## an O vacancy with added F near the interface of amorphous SiO2 on amorphous InGaZnO4 (model 2), 3.2 Å into the amorphous InGaZnO4 from interface 1
r2SCAN results
remark: one site in one model; a nearby site is lower; a lower state of another sort isn't counted; a lower structure may be missing; includes a wider rearrangement of the stack; not checked against measurements
fluorine binding energy with respect to interstitial F 7.0 Å into amorphous InGaZnO4 (positive = bound), Fermi level at the valence-band maximum of amorphous InGaZnO4: 2.87 eV
EB, positive when bound, relative to interstitial F 7.0 Å deep in amorphous InGaZnO4, EF at the centre of the amorphous InGaZnO4 gap: 3.41 eV